Computed values

Within r2SCAN, K6OSeI2 in Fm-3m is found to have a volume of 37 Å^3/atom.
Within PBEsol, Mn2CrGa in Fm-3m is found to have a density of 8.47 g/cm^3 and an electronic DOS g(EF) of 0.78 per eV per atom.
Within r2SCAN, CoCrTe in F-43m is found to have a density of 7.62 g/cm^3, an E_compound − E_competing phases of 307 meV per atom, a cohesive energy Ec of 3.46 eV atom⁻¹ and an electronic DOS g(EF) of 0.83 per eV per atom.
KCu2TaS4 in Ama2 was studied in PBE, where its density equals 4.00 g/cm^3, its E_compound − E_competing phases equals -2 meV per atom and its cohesive energy Ec equals 4.41 eV atom⁻¹.
Within r2SCAN, Fe4Co2Ni2C in I4/mmm is found to have a density of 7.96 g/cm^3, a cohesive energy Ec of 4.98 eV atom⁻¹ and an electronic DOS g(EF) of 0.617 per eV per atom.
Within rev-vdW-DF2, AuCN in P6mm is found to have a total magnetic moment per atom of 0.0 μ_B/atom.
Within r2SCAN, SrGdNiO4 in I4mm is found to have a volume of 12 Å^3/atom.
Within r2SCAN, CeIn in Pm-3m is found to have a calculated band-gap energy of 0.0 eV.